{"formula": "La3PN", "sg": "P21/m", "xc": "r2SCAN+rVV10", "plasma frequency ω_p [eV]": 1.17, "Fermi-surface rms average of v_F [×10⁵ m/s]": 2.01, "figure of merit ρ_0λ [×10⁻¹⁶ Ω m²]": 78.3, "minimum plasma energy ħω_p [eV]": 0.70, "maximum Drude plasma frequency [eV]": 1.35, "resistivity–mean free path product along the best axis [×10⁻¹⁶ Ω m²]": 54.4}